{"compound": "trigonal BiMgIO₆", "space_group": "P312", "method": "r2SCAN meta-GGA", "stiffness coefficient c11 [GPa]": 224, "stiffness coefficient c12 [GPa]": 104, "stiffness coefficient c13 [GPa]": 87.8, "stiffness coefficient c33 [GPa]": 175, "stiffness coefficient c44 [GPa]": 70.7, "stiffness coefficient c15 [GPa]": -24.9}
{"compound": "orthorhombic LuYS₃", "space_group": "Cmcm", "method": "r2SCAN meta-GGA", "electron effective mass along a [m_e]": 0.36, "me* along c [m_e]": 0.72, "effective mass of electrons along the crystallographic b axis [m_e]": 0.81}
{"compound": "tetragonal Sr₂CoO₂Cl₂", "space_group": "I4/mmm", "method": "r²SCAN+U", "hydrostatic pressure coefficient of the energy gap [meV/GPa]": -14.0, "calculated derivative of the band gap with respect to ln V [eV]": 0.81, "calculated slope of the minimum direct gap vs. ln(V/V0) [eV]": 0.70, "d ln μ/d ln V of the magnetic moment μ": 0.04, "bulk modulus of elasticity [GPa]": 58.3}
{"compound": "monoclinic KHC₅O₄S₂", "space_group": "P2₁/c", "method": "r²SCAN+rVV10", "number of electrons in occupied 3p states per K atom": 6.0, "centre of gravity of the occupied K 3p states with respect to the top of the valence band [eV]": -13.17, "number of electrons in occupied 1s states per H atom": 0.4, "centre of gravity of the occupied H 1s states with respect to the top of the valence band [eV]": -10.58, "number of electrons in occupied 2p states per C atom": 2.1, "centre of gravity of the occupied C 2p states with respect to the top of the valence band [eV]": -6.66}
{"compound": "orthorhombic Hf₄IrGa₃", "space_group": "Pmm2", "method": "r2SCAN meta-GGA", "ε″ (interband, 3 eV)": 12, "ε″ (interband, 5 eV)": 10}
{"compound": "tetragonal LaPdAl₂Ge", "space_group": "I4mm", "method": "r2SCAN meta-GGA", "number of electrons in occupied 5d states per La atom": 2.2, "barycentre of the filled part of the La 5d band referenced to the Fermi energy [eV]": -2.57, "number of electrons in occupied 4f states per La atom": 0.2, "barycentre of the filled part of the La 4f band referenced to the Fermi energy [eV]": -1.93, "number of electrons in occupied 4d states per Pd atom": 9.3, "barycentre of the filled part of the Pd 4d band referenced to the Fermi energy [eV]": -4.10}
{"compound": "Mg6CoO8", "space_group": "Fm-3m", "method": "r²SCAN+U", "stiffness coefficient c11 [GPa]": 288, "stiffness coefficient c12 [GPa]": 86.6, "stiffness coefficient c44 [GPa]": 123}
{"compound": "tetragonal La₈SiBi₅", "space_group": "I-4", "method": "r²SCAN+rVV10", "bulk elastic modulus [GPa]": 49}
{"compound": "monoclinic NiBiAs", "space_group": "P2₁/c", "method": "r2SCAN meta-GGA", "number of electrons in occupied 4s states per As atom": 1.8, "barycentre of the filled part of the As 4s band referenced to the Fermi energy [eV]": -11.26, "number of electrons in occupied 4p states per As atom": 3.6, "barycentre of the filled part of the As 4p band referenced to the Fermi energy [eV]": -3.67}
{"compound": "rhombohedral Ba₃Pd₇Sn₂", "space_group": "R-3m", "method": "r2SCAN meta-GGA", "bare plasma frequency ωpl [eV]": 3.18, "vF,rms [×10⁵ m/s]": 4.78, "ρλ [×10⁻¹⁶ Ω m²]": 23.9, "lowest plasma frequency ωp [eV]": 2.58, "maximum plasma frequency [eV]": 4.13, "product of resistivity and electron mean free path along the most favourable axis [×10⁻¹⁶ Ω m²]": 15.4}
{"compound": "orthorhombic V₄AlC₂", "space_group": "Cmcm", "method": "r2SCAN meta-GGA", "stiffness coefficient c11 [GPa]": 371, "stiffness coefficient c12 [GPa]": 153, "stiffness coefficient c13 [GPa]": 143, "stiffness coefficient c22 [GPa]": 303, "stiffness coefficient c23 [GPa]": 152, "stiffness coefficient c33 [GPa]": 352}
{"compound": "orthorhombic AgTeBr₄", "space_group": "Cccm", "method": "r²SCAN+rVV10", "ΔHf [eV atom⁻¹]": -0.35}
{"compound": "monoclinic Ba₂MgSi₂O₇", "space_group": "C2/c", "method": "r2SCAN meta-GGA", "unsigned quadrupole coupling constant (QCC) of Mg [MHz]": 6.54, "max. NQR freq. (Mg) [MHz]": 1.86, "EFG tensor eigenvalue Vzz for Si [×10²¹ V/m²]": 3.49, "silicon electric field gradient (EFG) asymmetry parameter": 0.54}
{"compound": "cubic Fr₂KDyCl₆", "space_group": "Fm-3m", "method": "r²SCAN+rVV10", "remark": "4f levels left out", "convex hull distance ΔE_hull [meV atom⁻¹]": 0.0, "ρ_calc [g/cm3]": 4.18, "DFT+SOC formation energy [eV atom⁻¹]": -2.525}
{"compound": "Y7CoCl12", "space_group": "R-3", "method": "HSE06 hybrid DFT", "calculated Eg (direct) [eV]": 0.79, "bandgap calculated with spin–orbit coupling (SOC) [eV]": 0.79}
{"compound": "LaPdZn2In", "space_group": "Imm2", "method": "r2SCAN meta-GGA", "D(EF) [per eV per atom]": 0.63}
{"compound": "triclinic C₉H₁₄ClNO₄S₂", "space_group": "P-1", "method": "HSE06 hybrid DFT", "calculated Eg (direct) [eV]": 4.85, "bandgap calculated with spin–orbit coupling (SOC) [eV]": 4.77}
{"compound": "monoclinic CaZn₂IrO₆", "space_group": "C2/c", "method": "r2SCAN meta-GGA", "E(VB) − E(VB−1) in the spin channel of the valence-band maximum [eV]": 0.36}
{"compound": "LiLa5Si4ON10", "space_group": "P1", "method": "r2SCAN meta-GGA", "valence-band hole effective mass at an angle of 15° to a [m_e]": 1.4, "effective mass of holes at 11° to the ac-plane normal [m_e]": 2.3, "effective mass of holes at 6° to the c-axis [m_e]": 3.5}
{"compound": "orthorhombic ScBeB₄", "space_group": "Pbam", "method": "r2SCAN meta-GGA", "ε″ (interband, 3 eV)": 10, "ε″ (interband, 5 eV)": 9.4}
{"compound": "monoclinic Ni₈GaB₂", "space_group": "C2/m", "method": "r2SCAN meta-GGA", "abs. cross section per particle volume (small sphere in water, 400–700 nm) [μm²/μm³]": 21, "abs. cross section per particle volume (small sphere in water, 700–1350 nm) [μm²/μm³]": 4.4}
{"compound": "trigonal GdCu₃(OH)₆Cl₃", "space_group": "P-3m1", "system": "155Gd Mössbauer resonance", "method": "r2SCAN meta-GGA", "isomer shift δ at the Gd site referred to a source embedded in SmPd₃ [mm/s]": 0.56, "gadolinium nuclear quadrupole coupling e²Qq [mm/s]": 7.01, "EFG tensor eigenvalue Vzz for Gd [×10²¹ V/m²]": 15.9, "gadolinium electric field gradient (EFG) asymmetry parameter": 0.00}
{"compound": "monoclinic Rb₃U₂NpTe₆", "space_group": "C2/m", "method": "r²SCAN+rVV10", "electron band mass [m_e]": 0.60}
{"compound": "tetragonal Cs₂TeI₂Br₄", "space_group": "I4/mmm", "method": "r²SCAN+rVV10", "hole effective mass mh* in the (001) plane [m_e]": 1.6, "mh* along c [m_e]": 0.60}